First-principles data

[rev-vdW-DF2] reaction Ru(hfac)2(CO)2* → Ru(hfac)(CO)2* + hfac* on Ru(0001) precovered with 0.6 hfac per nm², 1.59 nm² cell, hfac: hexafluoroacetylacetonate (remark: this method missed its lab check on clean surfaces' barriers; any barrier to entering the layer is left out; DFT didn't follow the whole path): transition-state energy referenced to the vapour-phase reactant = -2.28 eV
[r2SCAN+rVV10//rev-vdW-DF2] bond-breaking step CH3CH2OH* → CH2CH2OH* + hydrogen adatom on molybdenum (110) with a preadsorbed C6H6 density of 1.7 nm⁻², lateral cell area: 1.75 nm² (remark: the same calculation in rev-vdW-DF2 missed its lab check on clean surfaces' barriers; any barrier to entering the layer is left out): transition-state energy referenced to the vapour-phase reactant = -0.16 eV
[r2SCAN+rVV10//rev-vdW-DF2] bond-breaking step HCHO* → CH2* + oxygen adatom on rhodium (111) with a preadsorbed PF3 density of 3.0 nm⁻², lateral cell area: 1.01 nm² (remark: the same calculation in rev-vdW-DF2 missed its lab check on clean surfaces' barriers; any barrier to entering the layer is left out; the slab's lower magnetic state isn't used): transition-state energy referenced to the vapour-phase reactant = -0.30 eV
[r2SCAN+rVV10//rev-vdW-DF2] reaction Ir(acac)(CO)2* → Ir(CH3C(O)CC(CH3)O)(CO)2* + H* on Ir(211) precovered with 7.7 NH per nm², 1.82 nm² cell, acac: acetylacetonate (remark: the same calculation in rev-vdW-DF2 missed its lab check on clean surfaces' barriers; the barrier may be far too high, as the path may not begin at the reactant's lowest pose): transition-state energy referenced to the vapour-phase reactant = -2.18 eV, transition-state energy relative to that on the clean surface, both referenced to the gas phase = 1.81 eV